Computed values

## cubic ZnS, interstitial hydrogen (H_i) diffusion, path: the lowest for long-range travel, charge +1
DFT (PBEsol) results
remark: not checked against measurements
lowest principal component of the activation elastic dipole tensor, transition state minus the orientation average of the ground state (positive if the crystal expands): -6.5 eV
middle eigenvalue of ΔP = P_saddle − ⟨P_ground state⟩, with ⟨ ⟩ the average over orientations (positive for lattice expansion): -1.0 eV
maximum eigenvalue of the elastic dipole difference P_saddle − ⟨Pgs⟩, with ⟨ ⟩ the average over orientations (positive = expansive): -0.7 eV

## initially bare monoclinic ZrO2(-111), after adsorbing 6.8 HF per nm², 1.33 nm² cell
RPBE//r2SCAN+rVV10 results
remark: a rebuilt layer, which a real surface needn't reach
ΔE_vac vs. the unmodified surface (referenced to the potential deep in the slab): 0.58 eV

## initially bare α-quartz SiO2(0001), closed by siloxane bridges, after replacing 2.8 O per nm² by 2 F each, reaction O(surface) + 2 HF(g) → 2 F(surface) + H2O(g), 1.44 nm² cell
HSE06//r2SCAN+rVV10 results
remark: not checked against measurements; a rebuilt layer, which a real surface needn't reach
average ΔE of reaction over the coverage range from zero to the present coverage: -1.24 eV
average reaction energy from 1.4 per nm² to this coverage: -0.82 eV

## amorphous In-Ga-Zn-O (In:Ga:Zn = 2:2:1), In atom (bonded to 6 O; 2.70 Å from the defect) at interstitial H (charge +1; as a hydroxyl; nearest metals Zn at 2.4 Å, Zn at 2.6 Å, In at 2.7 Å, In at 2.7 Å and In at 2.8 Å)
LAK on r2SCAN geometries results
remark: such values missed their lab check, which had only other elements; a learned potential made the glass
C_Q(¹¹⁵In): -149 MHz

## a free-standing (100) film of 8 cation layers cut from tetragonal (P42/nmc) Hf0.5Zr0.5O2, indexed on a 3.6 × 3.6 × 5.2 Å cell, Hf and Zr in alternate planes, with 5 H2O taken up on each face per 37 Å² cell
r2SCAN+rVV10 results
remark: not checked against measurements; some molecules are loosely bound and turn easily; sensitive to the arrangement of H
average bond distance in metal layer 7 counting from the face with the higher vacuum energy: 2.162 Å
average bond distance in metal layer 8 counting from the face with the higher vacuum energy: 2.114 Å

## reaction Co(Cp)* + H* → Co* + CpH* on Si-terminated CoSi2(111)
optB88-vdW//rev-vdW-DF2 results
remark: this method puts whole depositions too far uphill
reaction energy for separately adsorbed reactants and products: 0.96 eV

## reaction Al(C2H5)(Cp)* → Al(Cp)* + C2H5* on Al/Rh-terminated RhAl(110)
RPBE//rev-vdW-DF2 results
ETS − EIS, with the adsorbed reactant as initial state: 0.81 eV

## N-substituted o-HfO2 (Pca2₁, polar) with N on 3.12% of anion sites and compensating vacancies on 1.56% of O sites, at zero stress, Hf32O61N2 supercell without domain walls, tensor axes: 1 long axis, 3 along P (P = 0 in fluorite)
HSE06 hybrid DFT results
remark: not checked against measurements
second-order elastic constant C44: 94 GPa
second-order elastic constant C55: 88 GPa
second-order elastic constant C66: 126 GPa

## reaction Ru(acac)* → Ru* + acac* on Al-terminated RuAl(100), acac: acetylacetonate
harmonic transition-state theory on rev-vdW-DF2 results
remark: this method missed its lab check on barriers; no saddle, and the path may rise further
log10 kf(200 °C) in s⁻¹: 8.6
log10 kf(300 °C) in s⁻¹: 9.3
log10 kf(400 °C) in s⁻¹: 9.8

## gas-phase reaction NHI2 → NHI + I
PBE0-D3(BJ) results
remark: not checked against measurements
bond dissociation enthalpy, ΔH_298: 127.7 kJ/mol
entropy change of the reaction at 298 K and 1 bar: 128 J/(mol K)

## the Al adatom on Al/Sc-terminated L12 Al3Sc(111), ideal cut
DFT (PBEsol) results
remark: the same calculation in r2SCAN missed its lab check on pure metals' adatoms
migration activation energy: 0.81 eV
effective diffusion barrier, formation energy plus migration barrier, stoichiometric crystal at 300 °C: 1.26 eV

## AlN(0001), with NH2 on three in four of the top Al atoms and NH3 on the rest, reaction N-H* + SiMe2(NMe2)2 → N-SiMe2(NMe2)* + HNMe2 (SiMe2(NMe2)2 = bis(dimethylamino)dimethylsilane), 1.00 nm² cell, gas at 10 Pa
transition-state theory on rev-vdW-DF2//r2SCAN+rVV10 results
remark: this method missed its lab check on sticking probabilities; includes a surface proton's move; the polar slab has an unscreened field
log10 of the site-normalized net reaction rate in s⁻¹ at 150 °C, with competing channels neglected: -29.3
log10 of the site-normalized net reaction rate in s⁻¹ at 250 °C, with competing channels neglected: -24.6
log10 of the site-normalized net reaction rate in s⁻¹ at 350 °C, with competing channels neglected: -21.4
log10 of the site-normalized net reaction rate in s⁻¹ at 450 °C, with competing channels neglected: -19.1